Calculated properties

Formula  Case  Functional  Remark  Initial-state chemical shift of the Ga 1s binding energy from its mean in the defect-free film [eV]  Initial-state contribution to the Ga 1s binding energy shift, referenced to the same atom with no defect present [eV]
amorphous-phase InGaZnO4  Ga atom (bonded to 4 O; 3.79 Å from the defect) at an O vacancy (charge +2; the missing O was bonded to 1 In, 2 Ga and 1 Zn; nearest metals In at 2.3 Å, Zn at 2.3 Å, Ga at 2.4 Å, Ga at 2.7 Å and Ga at 2.9 Å)  DFT-r2SCAN  not checked against measurements; a learned potential made the glass; includes a lasting rearrangement of the glass; without the cell's charged background, about 0.2 eV higher per unit of positive charge; with the core hole its sign may differ  0.00  -0.32
amorphous-phase Ga2O3  Ga atom (bonded to 4 O; 3.58 Å from the defect) at interstitial H (charge +1; as a hydroxyl; nearest metals Ga at 2.4 Å, Ga at 2.5 Å, Ga at 2.6 Å, Ga at 2.7 Å and Ga at 3.2 Å)  DFT-r2SCAN  not checked against measurements; a learned potential made the glass; without the cell's charged background, about 0.2 eV higher per unit of positive charge; with the core hole its sign may differ  0.35  0.14
amorphous Ga-Zn oxide (Ga:Zn = 1:2)  Ga atom (with a share of the trapped electrons; neighbours O at 1.81, 1.93 and 1.93 Å; nearest metal Ga at 2.52 Å; 1.5 Å from the defect) at an O vacancy (charge 0; the missing O was bonded to 2 Ga and 1 Zn; nearest metals Ga at 1.5 Å, Ga at 1.6 Å, Zn at 2.0 Å, Zn at 2.7 Å and Zn at 3.6 Å)  DFT-r2SCAN  not checked against measurements; a learned potential made the glass; with the core hole its sign may differ  0.34  0.15